Calculations on Ti8FeCo2 (C2/m) with r2SCAN yield a mean interband ε2 from 800 to 2500 nm of 38.

With r2SCAN+SOC, we obtain for CsK2TaTe4 (I-42m) a valence split off energy of 0.42 eV, a valence spin splitting of 6 meV, a valence spin splitting coefficient α of 0.17 eV Å, a conduction spin splitting of 3 meV and a conduction spin splitting coefficient α of 0.10 eV Å.

Calculations on CaLaSn2 (Amm2) with r2SCAN yield a resistivity times mean free path along worst axis of 69.2 ×10⁻¹⁶ Ω m².

With r2SCAN, we obtain for CaMnOS (Pnma) a formation energy of -2.2 eV per atom.

Calculations on KIrCl2F4 (P42/mcm) with r2SCAN yield a volume of 21 Å³ per atom.

Calculations on RbLiPbCl6 (P312) with r2SCAN+rVV10 shifted to the HSE06 gap yield a refractive index at 589 nm (across c) of 1.88 and a refractive index at 589 nm (along c) of 1.81.

Calculations on Ni2Pt6Ge (C2/m) with r2SCAN yield a field gradient Vzz (Ni) of 1.36 ×10²¹ V/m², a field gradient's asymmetry (Ni) of 0.65, a quadrupole coupling size (Ni) of 5.33 MHz, a highest NQR line (Ni) of 2.85 MHz, a field gradient Vzz (Ge) of 8.20 ×10²¹ V/m² and a field gradient's asymmetry (Ge) of 0.79.

Calculations on Zn2AlCr3S8 (R-3m) with r2SCAN yield a gap slope with pressure of -22.7 meV/GPa, a calculated gap slope with log volume of 2.16 eV, a calculated least direct gap slope with log volume of 2.16 eV, a log moment slope with log volume of 0.37 and a hydrostatic bulk modulus of 95.4 GPa.